{"compound": "Ti3Ru2", "space_group": "P4/mmm", "system": "(110) surface, 6.5 Å film", "method": "DFT-PBEsol", "electron work function [eV]": 4.51}
{"compound": "tetragonal Pt4IrSc5(101) surface", "space_group": "P4/mmm, #123", "system": "12.8 Å film", "method": "BEEF-vdW", "electron work function [eV]": 3.85}
{"compound": "Ni5Ge", "system": "(100)-oriented film, about 11 Å thick, with Pt for the outermost Ni", "method": "DFT-r2SCAN", "remark": "doubtful", "electron work function [eV]": 5.17}
{"compound": "orthorhombic Co3Si(001) surface", "space_group": "Cmcm, #63", "system": "3.6 Å film", "method": "DFT-HSE06", "electron work function [eV]": 4.60}
{"compound": "V3W3Cr2", "system": "(010) film, about 8 Å thick ({110} on the underlying tetragonal axes), with Mo for the outermost V", "method": "DFT-HSE06", "electron work function [eV]": 4.89}
{"compound": "In3Y4Mg", "system": "(100)-oriented film, about 10 Å thick ({110} on the underlying cubic axes), with Ga for the outermost In", "method": "DFT-HSE06", "electron work function [eV]": 3.64}
{"compound": "orthorhombic Zr3GeO(100) surface", "space_group": "Cmcm, #63", "system": "3.5 Å film", "method": "DFT-HSE06", "electron work function [eV]": 3.33}
{"compound": "CuAu-type IrNb(101) surface", "system": "11.4 Å film", "method": "MS-B86bl", "remark": "doubtful: the cells may differ in a second way, such as a distortion that only some of them made, so their differences needn't come from the stated change", "electron work function [eV]": 4.09}